V2CGe (P63/mmc, hexagonal)
functional: r²SCAN
volume per atom: 11.7 Å3/atom

VFeCoGe (F-43m), -1.5% uniaxial strain along [111]
functional: LDA
N(E) within ~0.2 eV of EF: 0.532 states/eV per atom
mean magnitude of the group velocity on the Fermi surface: 1.920 10⁵ m/s
spin polarization ratio near the Fermi energy: 76.04 %
largest atomic spin magnetic moment: 1.025 μ_B

TaSe2, sheet
functional: PBE
DOS at the Fermi level: 0.651 states/eV per atom

ScInO3 (R-3)
functional: SevenNet-0 (machine-learned potential)
elastic stiffness coefficient c44: 62.85 GPa
νH: 0.329
longitudinal wave velocity of the polycrystalline aggregate: 6.654 km s⁻¹
isotropic aggregate VS: 3.356 km s⁻¹
elastic Debye temperature θD: 480.9 K

InAl2GaO6 (Cm, monoclinic)
functional: HSE06@PBE
computed E_gap: 4.33 eV

L10 NiFe
functional: PBE
net magnetization: 1.64 μB/atom
observed: Fe0.5Ni0.5 (alloy, Fm-3m): saturation moment per atom = 1.56 μB (single crystal, 300 K, disordered, volume magnetization)

CrMo5N6 (P-3m1, trigonal)
functional: PET-OMat-S (machine-learned potential)
remark: without LO-TO splitting
highest Γ-point phonon frequency: 560 cm^-1

CsRbAgInCl6 (F-43m, cubic)
functional: PET-MAD-S 1.6 (machine-learned potential)
B0: 30 GPa